{"formula": "α-NbO2", "sg": "I41/a", "case": "C on O's site, on the 16f site with 3 Nb neighbours at a mean 2.04 Å", "xc": "r2SCAN with HSE06 band edges", "remark": "a lower state may be missing; a charge may not be stable; the carriers probably lie mostly on the host's atoms", "transition level above valence band (0/-1) [eV]": 0.98, "transition level below conduction band (0/-1) [eV]": 0.52, "transition level above valence band (-1/-2) [eV]": 1.08, "transition level below conduction band (-1/-2) [eV]": 0.42}
{"formula": "Ru(0001) with no preadsorbed species", "case": "band of the antisymmetric deformation of CH3 bonded to Al (2 modes per cell) at the reacting site before the step AlMe2* → AlMe* + Me* (earlier: AlMe3 monomer dissociates at its bond to Me), A_cell = 1.0 nm²", "xc": "rev-vdW-DF2", "remark": "not checked against measurements; one Me had left the Al atom beforehand, which the equation doesn't show; other bonds also changed, which the equation doesn't show", "infrared intensity (per cell, field normal to the surface) [km/mol]": 0.0}
{"formula": "bare monoclinic HfO2(-111)", "case": "reaction SiMe3(NHSiMe3) → SiMe3* + NHSiMe3* (dissociative adsorption), 1.31 nm² cell", "xc": "r2SCAN+rVV10", "remark": "charges from the smooth valence density", "total Bader charge of the atoms that came from the gas (at the transition state) [e]": 0.15, "total Bader charge of the atoms that came from the gas (with the products adsorbed) [e]": 0.17}
{"formula": "InAl3P4", "sg": "P-43m", "case": "Fe on Al's site, an ordered alloy", "xc": "DD-RSH-CAM", "remark": "this method missed its lab check on levels", "zero phonon line (electron capture at charge 0) [eV]": 1.47, "relaxation energy (electron capture at charge 0) [eV]": 0.17, "mean phonon energy (electron capture at charge 0) [meV]": 44, "lower bound on the Huang Rhys factor (electron capture at charge 0)": 3.8, "classical barrier to nonradiative capture (electron capture at charge 0) [eV]": 2.49, "emission peak if radiative (electron capture at charge 0) [eV]": 1.30}
{"formula": "β-Si3N4(0001) with 6.0 NH2 and 6.0 NH per nm²", "case": "etch step (*N)2(*NH)Ge(NH2) + HCl(g) → (*N)2(*NH)GeCl + NH3(g) (HCl replacing NH2; Ge in place of the reacting Si atom), 1.50 nm² cell", "xc": "r2SCAN+rVV10", "remark": "the saddle covers only a later part of the step", "zero-point correction to the transition-state energy (relative to the separated reactants) [eV]": 0.16}
{"formula": "trigonal Ni-Al compound Ni2Al3", "sg": "P-3m1, No. 164", "case": "vacancy-mediated Mo diffusion, Al-site substitutional–vacancy pair, vacancy also on the Al site", "xc": "PBEsol on r2SCAN geometries", "remark": "not checked against measurements; a lower resting form in this method isn't counted", "solute-vacancy binding energy (positive if they attract) [eV]": 0.17}
{"formula": "orthorhombic nickel monosilicide", "sg": "Pnma, No. 62", "case": "Al–N complex, with Al substituting for Si and N sitting off-center in the Ni vacancy,, structure type: MnP, supercell size: 96 sites", "xc": "RPBE on rescaled r2SCAN geometries", "remark": "not checked against measurements; may include binding to the vacancy beside N; the interaction reaches far, so further shells and periodic images may matter", "binding energy (of the most stable configuration found, positive if they attract) [eV]": 0.377}
{"formula": "wet chemical oxidation of the Si-Ge bond in SiGe (cluster model Si(OH)2F-GeH3) by HO2⁻ in water", "case": "3 more waters included explicitly, 1 mol dm⁻³ etchant, oxidation proceeds stepwise", "xc": "ωB97M-V/SMD//B3LYP-D4", "remark": "this method missed its lab check; the vibrations don't confirm a saddle", "Gibbs energy of the first transition state relative to the separated reactants (Si-O forms, 25 °C) [kJ/mol]": 12.8}
{"formula": "alpha-quartz silica", "sg": "P3_221, No. 154", "case": "Sn_Si–S_O center, charge -1, spin 1/2, about C1 symmetry, nucleus: O with 1 Si at 1.57 Å and 1 Sn at 2.00 Å, 2.0 Å from the atom with the most spin", "xc": "HSE06 hybrid DFT", "principal ¹⁷O hyperfine value (smallest in size) [MHz]": -14.7, "principal ¹⁷O hyperfine value (middle in size) [MHz]": -15.0, "principal ¹⁷O hyperfine value (largest in size) [MHz]": -19.5, "core-polarization part of the isotropic ¹⁷O hyperfine coupling [MHz]": 0.43}
{"formula": "mixed H/F-terminated Ge(111), made from the one-H-per-top-Ge-atom surface by replacing 4.8 H per nm² with F", "case": "reaction H(surface) + HF(g) → F(surface) + H2(g), A = 1.25 nm² per surface cell", "xc": "RPBE//r2SCAN+rVV10", "remark": "r2SCAN+rVV10 missed its lab check on metals", "mean reaction energy (from zero up to this coverage) [eV]": -0.25, "mean reaction energy (from 2.4 per nm² up to this coverage) [eV]": -0.19}
{"formula": "splitting of the Ge-Ge bond by HF under aqueous conditions in the Ge(GeH3)(OH)2-GeH3 cluster representing germanium", "case": "extra explicit waters: 4, etchant: 1 M, mechanism: associative, path: alternative to the lowest found", "xc": "ωB97M-V/C-PCM//B3LYP-D4", "remark": "this method missed its lab check; the vibrations don't confirm a saddle; ωB97M-V's barriers for Ge and SiGe are far above those from measured etch rates", "Gibbs energy barrier at 25 °C (largest rise from the reactants or any minimum reached first) [kJ/mol]": 143.8}
{"formula": "m-zirconia", "case": "N_O–Ga_Zr center, charge +1, spin 1/2, on the O site with 3 Zr at a mean 2.09 Å, about C1 symmetry, nucleus: Zr with 6 O at 2.03 to 2.30 Å and 1 N at 2.23 Å, 2.23 Å from the atom with the most spin", "xc": "DD-PBE0 on HSE06 geometries", "remark": "this charge is never the stable one; the isotropic part is numerically unsure by about 3 MHz; the isotropic part lacks core polarization", "isotropic ⁹¹Zr hyperfine coupling a [MHz]": 6.91}
{"formula": "tetragonal ruthenium dioxide", "sg": "P4_2/mnm, No. 136", "case": "rutile structure, shear on the (110) plane in the [001] direction, remaining stresses relaxed to zero", "xc": "r2SCAN meta-GGA", "remark": "run without spin, though a magnetic state lies lower at the highest stress; past the first instability in r2SCAN", "lowest phonon frequency (over a small supercell's wavevectors without the translations, negative if imaginary, at 28% shear strain) [THz]": -6.29}
{"formula": "low-density amorphous structure of InGaZnO4 at 4.75 grams per cubic centimetre", "case": "O atom (neighbours In at 2.05 Å (which has 4 O), In at 2.10 Å (5 O), In at 2.14 Å (3 O); 2.82 Å from the defect) at an O vacancy holding one H (charge 0; as H on metal; the missing O was bonded to 2 In and 1 Ga; nearest metals Ga at 1.8 Å, In at 2.3 Å, Zn at 2.9 Å, In at 3.0 Å and Ga at 3.1 Å)", "xc": "LAK on r2SCAN geometries", "remark": "not checked against measurements; a learned potential made the glass; this form is never the stable one in HSE06", "isotropic ¹⁷O hyperfine coupling [MHz]": -109, "principal ¹⁷O hyperfine value (smallest in size) [MHz]": -96.0, "principal ¹⁷O hyperfine value (middle in size) [MHz]": -97.0, "principal ¹⁷O hyperfine value (largest in size) [MHz]": -134}
{"formula": "cubic scandium oxide", "case": "W_i", "xc": "r2SCAN meta-GGA", "remark": "the spin is unsure; a lower state may be missing", "local moment on the W atom (charge +5, in its PAW sphere) [μB]": 0.66, "local moment on the W atom (charge +4, in its PAW sphere) [μB]": 1.39, "local moment on the W atom (charge +3, in its PAW sphere) [μB]": 2.07, "local moment on the W atom (charge +1, in its PAW sphere) [μB]": 0.72}
{"formula": "amorphous In-Zn oxide (In:Zn = 5:1)", "case": "In atom (with a share of the trapped electrons; neighbours O at 2.16, 2.16, 2.19 and 2.33 Å; nearest metal In at 2.93 Å; 1.87 Å from the defect) at an O vacancy (charge 0; the missing O was bonded to 3 In; nearest metals In at 1.5 Å, In at 1.9 Å, In at 2.7 Å, In at 2.8 Å and Zn at 2.9 Å)", "xc": "r2SCAN meta-GGA", "remark": "not checked against measurements; a learned potential made the glass; with the core hole its sign may differ", "initial-state In 1s binding-energy shift (relative to its element's mean in the defect-free film) [eV]": 0.55, "initial-state In 1s binding-energy shift (relative to the same atom without the defect) [eV]": 0.49}
{"formula": "orthorhombic molybdenum mononitride", "sg": "Pnma, No. 62", "case": "Pt impurity, chemical-potential range limited by precipitation of the pure elements or by vacancies forming spontaneously, without other compounds as competing phases", "xc": "optB86b-vdW on r2SCAN geometries", "remark": "the same calculation in r2SCAN missed its lab check; the perfect host can distort, which makes this less sure; this route is in doubt", "equilibrium activation energy of diffusion by Mo vacancies, from its most stable site (Mo-rich) [eV]": 3.35, "equilibrium activation energy of diffusion by Mo vacancies, from its most stable site (N-rich) [eV]": 2.28}
{"formula": "planar-constrained hexagonal h-ZnS with 25% of the cations replaced by Ca", "case": "unstressed, disorder represented by a single Zn36Ca12S48 quasirandom cell", "xc": "GGA-PBEsol", "remark": "not checked against measurements", "lattice constant a [Å]": 4.140, "lattice constant c [Å]": 5.605}
{"formula": "HBr adsorbed on bare TiC(100)", "case": "coverage 0.82 per nm², intact", "xc": "rev-vdW-DF2", "remark": "at best metastable, as a reacted form is lower in r2SCAN+rVV10", "shortest bond from adsorbate Br to surface Ti [Å]": 3.01}
{"formula": "clean Si0.5Ge0.5(100)-p(2×2) with buckled dimers", "case": "O atom (in CO; bonded to C) of reacted Mo(CO)6 (split into C5MoO5 (on Ge and Si) and CO (on Si)), surface coverage 0.82 nm⁻²", "xc": "r2SCAN on r2SCAN+rVV10 geometries", "remark": "one random arrangement of the alloy; other products may be lower; less sure, as electrons probably drifted into a level that the hole pulls down", "Bader charge of O (with the core hole, counting its charge) [e]": -0.69, "adsorbate's gain of Bader electrons with the core hole (which overstates the charge transfer)": 0.75}
{"formula": "reaction Ir(C2H4)2(Cp)* → Ir(C2H4)2* + (Cp)* on Ir(111) precovered with 1.9 (Cp) per nm²", "case": "lateral cell area: 1.61 nm²", "xc": "harmonic transition-state theory on r2SCAN+rVV10//rev-vdW-DF2", "remark": "the same calculation in rev-vdW-DF2 missed its lab check on clean surfaces' barriers; the layer has a lower arrangement that the search missed; the path may rise further; any barrier to entering the layer is left out; only an estimate, as no saddle converged; may be too fast, as any rise to the separated fragments isn't counted", "log10 of the reaction probability per collision from the gas (300 °C, if the layer doesn't block it)": -3.3}
{"formula": "rutile TiO2", "sg": "P42/mnm", "case": "Ni on Ti's site, net spin 0 μB at charge 0 and 1 μB at charge -1", "xc": "r2SCAN meta-GGA", "remark": "the same atoms are lower as another defect; the spin is unsure; depends on the cell's size; the host itself traps this carrier about as well; this method missed its lab check", "transition level above valence band (0/-1) [eV]": 0.30, "transition level below conduction band (0/-1) [eV]": 1.91}
{"formula": "cubic scandium trialuminide", "sg": "Pm-3m, No. 221", "case": "copper atoms randomly occupying aluminum lattice sites, 5.8 defects per 100 lattice sites, i.e. 8% of the Al sublattice", "xc": "GGA-PBEsol", "density of states at the Fermi level [states/(eV atom)]": 0.33}
{"formula": "amorphous GeO2", "case": "one N2 molecule, at one cell's bottleneck, in a ring of 11 Ge and 11 O atoms, centred 1.72 Å from the nearest atom of the undisturbed glass, closest contact N to O 2.57 Å", "xc": "r2SCAN+rVV10", "remark": "a learned potential made the glass; the top is approximate, as no saddle converged", "length of the hop over the barrier [Å]": 4.5, "largest net move of an atom of the glass in the hop over the barrier [Å]": 1.0, "barrier of that single hop from its shallower side (at coarser settings) [eV]": 0.43, "barrier of that single hop from its deeper side (at coarser settings) [eV]": 0.99}
{"formula": "elementary step NiCl2(ads) → NiCl(ads) + Cl(ads) on CH3-precovered (7.6 nm⁻²) δ-Ni2Si(100) with Ni termination, indexed in the b < a < c setting", "case": "lateral cell area: 1.05 nm²", "xc": "RPBE//rev-vdW-DF2", "remark": "the saddle has no imaginary mode on a rigid slab; the layer rearranges into a higher form than its reference, and a lower one may exist; the search may have missed a lower arrangement of the layer; the reactant is unbound in this method, so this means little", "activation barrier from the adsorbed reactant [eV]": 0.19}
{"formula": "H2 adsorbate on RuSi(110) in the CsCl structure, terminated by both Ru and Si, carrying 14.4 preadsorbed H per nm²", "case": "lateral cell area: 0.97 nm²", "xc": "RPBE//rev-vdW-DF2", "remark": "the same calculation in rev-vdW-DF2 missed its lab check on clean surfaces", "adsorption energy (negative if bound) [eV]": 0.01}
{"formula": "N replacing O near the interface of an amorphous SiO2 layer on amorphous InGaZnO4", "case": "1.3 Å from interface 1 on the amorphous InGaZnO4 side", "xc": "r2SCAN meta-GGA", "remark": "one site in one model; a metastable level in HSE06; the glass itself may hold the carrier; includes a wider rearrangement of the stack; a lower state of another sort isn't counted; an unsure charge correction; the same calculation in HSE06 missed its lab check", "transition level above valence band of amorphous InGaZnO4 (+5/+4) [eV]": 0.92}
{"formula": "cubic trinickel silicide", "sg": "Pm-3m, No. 221", "case": "vacancy-mediated K diffusion, Ni-site substitutional–vacancy pair, vacancy also on the Ni site", "xc": "RPBE on r2SCAN geometries", "remark": "not checked against measurements; the host rearranges differently round the pair and the lone vacancy; in the lowest pair an atom of Si has filled the Ni vacancy and left its own site empty", "solute-vacancy binding energy (positive if they attract) [eV]": 1.60}
{"formula": "isolated neutral Hf–Hg diatomic system", "case": "lowest-energy state found, separate α and β spatial orbitals", "xc": "scalar-relativistic r2SCAN", "expectation value of S² (1 Å apart)": 6.01, "expectation value of S² (1.1 Å apart)": 6.01, "expectation value of S² (1.2 Å apart)": 6.01, "expectation value of S² (1.3 Å apart)": 6.01, "expectation value of S² (1.4 Å apart)": 6.01, "expectation value of S² (1.5 Å apart)": 6.01}
{"formula": "fifth intermediate in the aqueous cleavage of the Si-N bond of SiF3-NHSiF3 (a cluster model of silicon nitride) by HF2⁻", "case": "3 further explicit waters, etchant at 1 mol/L, associative path; at this point: adduct", "xc": "ωB97M-V/SMD//B3LYP-D4", "Si-N Wiberg bond order (bond to the leaving group)": 0.36, "intrinsic atomic orbital charge on the central Si [e]": 1.98, "intrinsic atomic orbital charge on the leaving N [e]": -1.00, "Si-O Wiberg bond order (new bond)": 0.51}
{"formula": "the gas-phase dissociative electron attachment e⁻ + Mg(SiMe3)2 → Mg(SiMe3)⁻ + SiMe3", "xc": "B2GP-PLYP-D3(BJ)//ωB97X-D3(BJ)", "remark": "not checked against measurements", "thermochemical threshold energy at 0 K [eV]": 1.39}
{"formula": "cubic ruthenium aluminide", "sg": "Pm-3m, No. 221", "case": "Zr_Ru, chemical-potential range limited by precipitation of the pure elements or by vacancies forming spontaneously, without other compounds as competing phases", "xc": "optB86b-vdW on r2SCAN geometries", "remark": "not checked against measurements", "solution energy (Ru-rich, Zr from bulk Zr) [eV]": 0.40, "solution energy (Al-rich, Zr from bulk Zr) [eV]": -0.86}